DFT results

PdSi (space group Pnma), free-standing 0.64 nm diameter [100] nanowire, 12 atoms per repeat, as Pd6Si6 by DFT-r2SCAN -> N(EF) (with broadening, EF within the gap) 0.500 states/(eV atom)
MoSi2 (space group I4/mmm, No. 139), random distribution of Mo on the Si sublattice, 12.2 per 100 lattice sites, i.e. 18% of the Si sublattice, ferromagnetic initialization by LDA on PBEsol geometries (remark: run without spin, though such a defect may be magnetic; a cell changed shape, which a film might not allow; relaxed without spin) -> DOS at EF 0.37 states/(eV atom)
HfN (space group Fm-3m, No. 225), freestanding 0.68 nm thick membrane with (100) surface orientation, made, number of atomic layers N = 3 by PBEsol + non-self-consistent spin-orbit coupling on rescaled r²SCAN geometries -> DOS at EF 0.373 states/(eV atom)
Re (space group P63/mmc, No. 194), freestanding 1.19 nm thick membrane with (10-10) surface orientation, made, atomic layers: 10, termination: Re (both surfaces), as-cut outer layer spacing: 0.80 Å by PBEsol + non-self-consistent spin-orbit coupling on rescaled r²SCAN geometries -> DOS at EF 0.871 states/(eV atom)